{"compound": "Al6Re", "space_group": "Cmcm", "system": "stoichiometric crystal", "method": "r²SCAN + transition-state theory with r²SCAN vibrations", "remark": "this method missed its lab check on diffusion in compounds; a lower path may exist", "activation energy for net-transport (not tracer) diffusion of Al along the a axis at 300 °C [eV]": 1.98, "log₁₀ of the a-axis Al diffusivity for net mass transport (not the tracer diffusivity) in cm²/s at 100 °C": -28.9, "log₁₀ of the a-axis Al diffusivity for net mass transport (not the tracer diffusivity) in cm²/s at 300 °C": -19.6, "log₁₀ of the a-axis Al diffusivity for net mass transport (not the tracer diffusivity) in cm²/s at 400 °C": -17.0, "D0 of Al along the a axis for net transport (not tracer diffusion) [cm²/s]": 0.007, "activation volume ΔV* of the net-transport diffusion coefficient of Al along a (not the tracer coefficient) [atomic volumes]": -0.04}